Simulation summary

HSE06 (partly with r2SCAN force constants) + T-matrix and Boltzmann transport predicts that Ba on Si's site in 4H-SiC [P63mc] (4H polytype, quasi-cubic (k) Si site, charge -2, no free-carrier scattering, 1e20 defects/cm³, averaged over directions) (remark: the same calculation in r2SCAN missed its lab check on dopants that give free carriers; from a small supercell, whose images affect the defect strongly) has a lattice thermal conductivity at 300 K (with only the defect's mass change) of 167 W/(m K).